DFT results

Ga5AlP5N (Cm) by DFT-PBEsol → calculated density 4.120 g/cm³, avg. NN distance r_NN 2.219 Å, lattice parameter along the a axis 13.89 Å, b 3.709 Å, cell parameter along the c axis 8.859 Å, lattice angle β of the conventional cell 105.9 degrees
Ni5PtSi3 (Amm2) by DFT-PBEsol → calculated density 9.157 g/cm³, avg. NN distance r_NN 2.290 Å, lattice parameter along the a axis 3.016 Å, b 10.82 Å, cell parameter along the c axis 6.366 Å, average distance from Pt to its 4 nearest neighbors 2.375 Å
InGaAl2Se5S (Pm) by DFT-PBEsol → calculated density 4.368 g/cm³, avg. NN distance r_NN 2.389 Å, lattice parameter along the a axis 6.060 Å, b 3.804 Å, cell parameter along the c axis 10.97 Å, lattice angle β of the conventional cell 90.25 degrees
WMoSTe3 (Pm) by rev-vdW-DF2 → calculated density 8.105 g/cm³, avg. NN distance r_NN 2.574 Å, lattice parameter along the a axis 5.939 Å, b 3.440 Å, cell parameter along the c axis 13.94 Å, lattice angle β of the conventional cell 92.12 degrees